Task: estimate the r²SCAN result for C2NbSi in P3m1, trigonal ((0001) in-plane biaxial strain of +1%).
Answer: density of states N(E) averaged over approximately EF ± 0.2 eV 0.304 states/eV per atom, total energy per atom referenced to zero strain 2.689 meV per atom and mean in-plane stress σ∥ (positive = tensile) 3.661 GPa